{"formula": "bare Au(111)", "case": "ordered monolayer of the thiol C7H8S (R-SH → RS* + ½ H2, R = benzyl), 3.43 molecules per nm², 1 per cell", "xc": "BEEF-vdW on rev-vdW-DF2 geometries", "remark": "not checked against measurements; without the metal adatoms that real thiolates bind; without the herringbone reconstruction", "reaction energy per molecule (from the uncoated surface and the gas, negative if favourable) [eV]": -0.40}
{"formula": "clean copper (100) surface", "case": "ordered monolayer of the phosphonic acid C18H39O3P (R-PO(OH)2 → RPO3* + H2, R = octadecyl), surface density 3.94 molecules per nm², 1 in each cell", "xc": "BEEF-vdW on rev-vdW-DF2 geometries", "remark": "not checked against measurements", "reaction energy per molecule (from the uncoated surface and the gas, negative if favourable) [eV]": -2.08, "work function of the uncoated surface [eV]": 4.73}
{"formula": "pristine anatase TiO2(101)", "case": "ordered monolayer of the thiol C10H5F17S (R-SH → RS* + H*, R = 1H,1H,2H,2H-perfluorodecyl, H* on a surface anion), surface density 3.45 molecules per nm², 2 in each cell", "xc": "rev-vdW-DF2", "remark": "not checked against measurements; protons moved, so the layer isn't quite the equation's product", "reaction energy per molecule (from the uncoated surface and the gas, negative if favourable) [eV]": -1.41, "reaction energy per area (from the uncoated surface and the gas, negative if favourable) [eV/nm²]": -4.9}
{"formula": "bare Ru(0001)", "case": "ordered monolayer of the sulfonic acid C4H10O3S (R-SO3H → RSO3* + ½ H2, R = butyl), 4.54 molecules per nm², 2 per cell", "xc": "optB88-vdW on rev-vdW-DF2 geometries", "remark": "not checked against measurements", "reaction energy per molecule (from the uncoated surface and the gas, negative if favourable) [eV]": -2.27}